First-principles data

AgTaS2 [P63/mmc] / r2SCAN / wavelength of the dip in reflectivity 460 nm / reflectance at the local minimum of the reflection spectrum 21 %
Cu5Ga [P-62m, no. 189] / r2SCAN / shortest Cu–Cu distance 2.55 Å / shortest Cu–Ga bond length 2.56 Å
Fr2RbMoF6 [Fm-3m, no. 225] / r2SCAN+U / VBM offset between the two spin channels 3.22 eV / width of the fully spin-polarized energy window above the CBM 0.14 eV
Sr2Pd3AsP2 [Immm] / r2SCAN / plasma energy ħω_p 3.03 eV / rms band velocity at the Fermi level 4.93 ×10⁵ m/s / figure of merit ρ0λ 28.2 ×10⁻¹⁶ Ω m² / lowest plasma frequency ωp 1.95 eV / highest plasma frequency ωp in any direction 3.58 eV / ρλ product along the best axis 21.0 ×10⁻¹⁶ Ω m²
RbCuAsCl6 [C2, no. 5] / r2SCAN+U+rVV10 / n(Rb 4p) per atom summed over filled states 6.0 / occupied Rb 4p band center relative to the valence band maximum -9.13 eV / n(Cu 3d) per atom summed over filled states 9.3 / occupied Cu 3d band center relative to the valence band maximum -3.73 eV / n(As 4s) per atom summed over filled states 1.9 / occupied As 4s band center relative to the valence band maximum -8.95 eV
Co2NiZnN [P4/mmm, no. 123] / r2SCAN / atomic volume 10.4 Å^3/atom
La2RuAl [Cm], 99Ru Mössbauer spectrum / r2SCAN / Ru Mössbauer shift δ (w.r.t. Ru metal) 0.11 mm/s / Ru quadrupole coupling constant -1.17 mm/s / ruthenium electric field gradient (Vzz) -15.1 ×10²¹ V/m² / Ru quadrupolar asymmetry parameter ηQ 0.45
NaTl3Mn2Cl8 [P-3m1, no. 164] / r2SCAN+U+rVV10 / magnetic moment 0.00 μ_B/atom